r²SCAN+rVV10 predicts that a surface Mo atom (bonded to 10 Mo, and to Ti and Br of the adsorbate; level with the adsorbate-free surface's top heavy atom; one of 4 alike) beside reacted TiBr4 (split into Br2Ti (on Mo) and 2 × Br (on Mo)) on clean (110) surface of molybdenum (adsorbate coverage of 0.89 per nm²) (remark: other products may be lower) has a min. Mo-Mo bond distance of 2.68 Å, an upper end of the Mo–Mo bond-length range of 3.15 Å, a molybdenum–titanium bond distance to the adsorbate of 2.61 Å and a molybdenum–bromine bond distance to the adsorbate of 2.70 Å.